DFT results

r2SCAN ΔSCF on r2SCAN+rVV10 geometries gives a surface Hf atom (bonded to 6 O, and to N of the adsorbate; 0.8 Å below the adsorbate-free surface's top heavy atom; one of 2 alike) beside intact adsorbed HfCp(NMe2)3 on clean (-111) face of HfO2 in the monoclinic phase (adsorption density 0.76 nm⁻²) (remark: its lab check passed, but had no case like this; its calibration, in a metal, may not carry over; less sure for a transition metal in a compound) a core-level Hf 4f7/2 binding energy (from the vacuum level of the adsorbate-free surface, calibrated to one measured line) of 21.33 eV.
PBEsol ΔSCF on r2SCAN+rVV10 geometries gives a Hf atom (in CH3Cl2HfO; bonded to O and 2 Cl, and to 2 O of the surface) of the adsorbed product of the step O-HfCl3* + MeOH → O-HfCl2(OMe)* + HCl (earlier: HfCl4 binds at O-H and loses Cl as HCl) on α-cristobalite SiO2(101) surface with 4.9 single silanol groups per nm² (adsorption density 0.61 nm⁻²) (remark: its lab check passed, but had no case like this; its calibration, in a metal, may not carry over; the product may have lower forms; less sure for a transition metal in a compound) a core-level Hf 4f7/2 binding energy (from the vacuum level of the adsorbate-free surface, calibrated to one measured line) of 22.42 eV.
PBEsol ΔSCF on r2SCAN+rVV10 geometries predicts that a Hf atom (in C4H12HfO4; bonded to 4 O, and to F of the surface) of reacted Hf(OMe)4 (turned into C4H12FHfO4 (with F from the slab, on Si)) on β-Si3N4(0001) with 6.0 F and 6.0 NH per nm² (coverage 0.67 per nm²) (remark: its lab check passed, but had no case like this; its calibration, in a metal, may not carry over; other products may be lower; less sure for a transition metal in a compound) has a core-level Hf 4f7/2 binding energy (from the vacuum level of the adsorbate-free surface, calibrated to one measured line) of 21.05 eV.
RPBE ΔSCF on r2SCAN+rVV10 geometries gives a Hf atom (bonded to 4 O, and to O of the surface) of intact adsorbed Hf(OMe)4 on (111) surface of TiN with a full oxygen overlayer where the next nitrogen layer would lie and hydrogen on every third oxygen atom (adsorption density 1.08 nm⁻²) (remark: its lab check passed, but had no case like this; an idealized termination; its calibration, in a metal, may not carry over; the hole is probably overscreened in this small cell; less sure for a transition metal in a compound) a core-level Hf 4f7/2 binding energy (from the Fermi level, calibrated to one measured line) of 16.78 eV.
r2SCAN ΔSCF on r2SCAN+rVV10 geometries predicts that a Hf atom (in C10H10ClHf; bonded to 10 C and Cl, and to 3 Ru of the surface) of reacted HfCp2Cl2 (split into C10H10ClHf (on Ru) and Cl (on Ru)) on clean Ru(0001) surface (adsorption density 0.99 nm⁻²) (remark: its lab check passed, but had no case like this; its calibration, in a metal, may not carry over; other products may be lower; less sure for a transition metal in a compound) has a core-level Hf 4f7/2 binding energy (from the Fermi level, calibrated to one measured line) of 15.67 eV.